compound & space group & system & theory & result \\
\hline
NaGeP(10$\bar{1}$0) slab & P6$_3$mc, No. 186 & 12.5 Å slab & DFT-HSE06 & mean nearest-neighbour distance 2.519 angstrom; slab thickness between the outermost nuclei 12.59 angstrom; shortest interatomic distance 2.333 angstrom \\
Rb$_2$NiS$_2$ & - & thin film exposing the (010) face, thickness: approx. 11 Å, indexing: ordered cell, substitution: O for outermost S & DFT-PBEsol & mean nearest-neighbour distance 2.436 angstrom; vertical height h between the lowest and highest atoms 8.734 angstrom; nearest-neighbour distance from a substitution site to the rest of the slab 2.057 angstrom \\
ordered Sn$_{0.5}$Ge$_{0.5}$SSe & P2$_1$/m, No. 11 & 2D sheet, 4 layers thick & r2SCAN+rVV10 & mean nearest-neighbour distance 2.509 angstrom; vertical height h between the lowest and highest atoms 21.15 angstrom; average spacing between neighboring layers 6.045 angstrom \\
MgNb$_2$Ir$_3$(110) slab & P4/mmm, No. 123 & 8.3 Å slab & DFT-r2SCAN & mean nearest-neighbour distance 2.638 angstrom; slab thickness between the outermost nuclei 6.907 angstrom; shortest interatomic distance 2.531 angstrom \\